{"formula": "argutite (germanium dioxide)", "case": "diffusion of interstitial Mo, path: the lowest for long-range travel along one line, charge +2", "xc": "DFT-r2SCAN", "remark": "a rival form or path lies close; the supercell may bias an open shell's anisotropy; not checked against measurements", "lowest principal value of the elastic dipole difference, saddle point minus orientation-averaged ground state (positive = expansive) [eV]": -25.3, "intermediate principal component of the activation elastic dipole, saddle point minus orientation-averaged ground state (positive if it expands the crystal) [eV]": -10.3, "largest eigenvalue of ΔPij = Pij(saddle) − ⟨Pij(ground state)⟩ averaged over orientations (positive for lattice expansion) [eV]": 5.3}
{"formula": "amorphous phase of LaAlO3", "case": "reaction La-O + H2 → La-H + H-O of one molecule with one La-O bond, one typical site with d(La–O) = 2.64 Å, CN(attacked La) = 7 O, CN(leaving O) = 2 Al + 1 La, angles at O = 92° and 113° to this bond", "xc": "transition-state theory on r²SCAN+rVV10", "remark": "not checked against measurements; a learned potential made the glass; other bonds change too; may be several orders of magnitude too high; the search is unsure in glasses with a metal; the attacked bond doesn't fully break; no tunnelling or back reaction", "base-10 logarithm of the unimolecular rate constant in s⁻¹ for reaction of the pre-reactive complex at 25 °C": -16.5, "reaction rate per bond at 25 °C in equilibrium with a gas reservoir at 1 bar (log10 of the value in s⁻¹)": -25.9}
{"formula": "Pd diffusion in Rh (bulk)", "xc": "RPBE", "remark": "the same calculation in r2SCAN missed its lab check", "sum of migration energy and any defect formation energy [eV]": 3.31}
{"formula": "clean AlN(10-10)", "case": "C atom (bonded to 3 H and N; one of 8 alike) of intact adsorbed Hf(NMe2)4, coverage = 0.59/nm2", "xc": "r²SCAN ΔSCF on r²SCAN+rVV10 geometries", "remark": "not checked against measurements; partly dissociated, with a bond stretched by over 18%", "C 1s binding-energy shift relative to gas-phase Hf(NMe2)4 (C bonded to 3 H and N), averaged over 8 atoms of this kind [eV]": 0.12, "initial-state contribution to the C 1s core-level binding-energy shift relative to C bonded to 3 H and N in gaseous Hf(NMe2)4, averaged over 8 such atoms [eV]": 1.04, "C 1s CLS final-state contribution (ref. C bonded to 3 H and N, gaseous Hf(NMe2)4, mean over 8 such atoms) [eV]": -0.92}
{"formula": "Au(111) surface, no adsorbates or surface termination groups", "case": "reaction CoCp(CO)2 → Co(C5H5)(CO)* + CO* (dissociative adsorption), 1.16 nm² surface cell", "xc": "transition-state theory on r²SCAN+rVV10", "remark": "this method missed its lab check on barriers", "log10(rate/s⁻¹) per free site from the gas at 1 Torr, 300 °C": 4.4, "log10(rate/s⁻¹) per free site from the gas at 1 Torr, 400 °C": 3.9, "base-10 logarithm of the rate constant (s⁻¹) at 100 °C, with the adsorbed state as the initial state": 4.8, "base-10 logarithm of the rate constant (s⁻¹) at 200 °C, with the adsorbed state as the initial state": 6.6, "base-10 logarithm of the rate constant (s⁻¹) at 300 °C, with the adsorbed state as the initial state": 7.8, "base-10 logarithm of the rate constant (s⁻¹) at 400 °C, with the adsorbed state as the initial state": 8.6}
{"formula": "amorphous phase of MgSiO3", "case": "reaction Mg-O + NH3 → Mg-NH2 + H-O of one molecule with one Mg-O bond, one scissile bond of 1.97 Å picked for a low-energy TS, attacked Mg centre bearing 4 O, departing O bearing 1 Si and 2 Mg at 91° and 141° to the scissile bond", "xc": "rev-vdW-DF2 on r²SCAN+rVV10 geometries", "remark": "the same calculation in r2SCAN+rVV10 missed its lab check on reaction energies; a learned potential made the glass; other bonds change too; the search is unsure in glasses with a metal; the attacked bond doesn't fully break", "overall reaction energy from the free gas molecule and guest-free glass to the product (negative if downhill) [eV]": 0.05}
{"formula": "Co (cobalt)", "sg": "Fm-3m, cubic", "case": "kink in a densely packed, square-faceted step of type A on the (111) facet, non-reconstructed (659) vicinal slab, 8.6 Å kink separation, 8.1 Å terrace width, mean for 9-coordinate cobalt atoms counting bonds up to 2.94 Å", "xc": "DFT-PBEsol", "displacement Δz from the ideal bulk site along the outward normal of the vicinal surface [Å]": -0.05, "average bond length change relative to bulk [%]": -1.0, "εd − EF (occupied states only) [eV]": -2.09, "site-resolved magnetic moment [Bohr magnetons]": 1.71}
{"formula": "HfZrO4", "sg": "Pc", "case": "C on O's site next to interstitial H, on the O site with 2 Hf + 2 Zr neighbours at a mean 2.19 Å, net spin 1 μB at charge 0 and 0 μB at charge -1, in a metastable form at charge 0", "xc": "DFT-r2SCAN", "remark": "one charge is never the lowest (negative U); such values missed their lab check", "Franck–Condon relaxation energy in charge state 0 after a vertical transition from charge state -1 [eV]": 0.95, "dimensionless Huang–Rhys coupling constant S for the defect relaxing in charge state 0 from its charge -1 geometry": 27, "effective phonon energy at charge 0, 0/-1 configuration coordinate [meV]": 28, "Franck–Condon relaxation energy in charge state -1 after a vertical transition from charge state 0 [eV]": 1.02, "dimensionless Huang–Rhys coupling constant S for the defect relaxing in charge state -1 from its charge 0 geometry": 28, "effective phonon energy at charge -1, 0/-1 configuration coordinate [meV]": 30}
{"formula": "bulk MgF2", "sg": "P42/mnm", "case": "etch reaction MgF2(s) + 2 CH3OH(g) → Mg(OCH3)2(g) + 2 HF(g)", "xc": "rev-vdW-DF2//r²SCAN+rVV10", "remark": "only r2SCAN+rVV10 has a lab check's verdict", "overall reaction energy, normalised to the number of atoms removed [eV]": 5.17}
{"formula": "gaseous WCl5(OtBu)⁻", "case": "doublet, anion of: (tert-butoxo)pentachlorotungsten", "xc": "ωB97X-D3(BJ)", "E_ZPE [eV]": 3.622}
{"formula": "GaAl3P4", "sg": "P-43m, cubic", "case": "H at an interstitial site (H_i), chemically ordered alloy", "xc": "DD-RSH-CAM", "nearest-neighbor H-P distance (charge state +1) [Å]": 1.41, "nearest-neighbor H-Al distance (charge state -1) [Å]": 1.95}
{"formula": "reaction Ru(CH2CHCHCH2)(PhEt)* → Ru(cyclo[C(CHCH3)CHCHCHCHCH])(CH2CHCHCH2)* + H* on Ru(0001) precovered with 7.5 H per nm²", "case": "1.59 nm² cell, PhEt: ethylbenzene", "xc": "RPBE//rev-vdW-DF2", "remark": "a bond is so stretched that an adsorbate may be little more than its pieces", "Ea from the adsorbed reactant [eV]": 0.68}